r²SCAN with the gap of HSE06, with independent particles gives magnesium silicide [Fm-3m, cubic] a film's extinction coefficient k at 193 nm of 2.19 and a film's refractive index n at 193 nm of 0.50.
r²SCAN+rVV10, with independent particles gives HgSnAs2 [I-42d, tetragonal] a film's extinction coefficient k at 193 nm of 2.10, a film's refractive index n at 193 nm of 1.23 and a thickness for an optical density of 3 at 193 nm of 53 nm.
r²SCAN+U with the gap of HSE06, with independent particles predicts that BaPr2NiO5 [Immm, orthorhombic] has a film's extinction coefficient k at 193 nm of 0.43 and a film's refractive index n at 193 nm of 2.52.
r²SCAN, with independent particles predicts that Sc3Bi2Te [C2/m, monoclinic] has a film's extinction coefficient k at 193 nm of 1.95 and a film's refractive index n at 193 nm of 1.56.
r²SCAN with the gap of HSE06, with independent particles predicts that sodium monouranate [Pbam, orthorhombic] has a film's extinction coefficient k at 193 nm of 0.65 and a film's refractive index n at 193 nm of 1.86.
r²SCAN with the gap of HSE06, with independent particles predicts that calcium scandium germanate [Ia-3d, cubic] has a film's extinction coefficient k at 193 nm of 0.09 and a film's refractive index n at 193 nm of 2.23.
r²SCAN+rVV10, with independent particles gives LuPdP [Pnma] a film's extinction coefficient k at 193 nm of 1.72 and a film's refractive index n at 193 nm of 2.07.
r²SCAN with the gap of HSE06, with independent particles predicts that Sr2ZnIrO6 [I4/m, tetragonal] has a film's extinction coefficient k at 193 nm of 1.07, a film's refractive index n at 193 nm of 2.36 and a thickness for an optical density of 3 at 193 nm of 96 nm.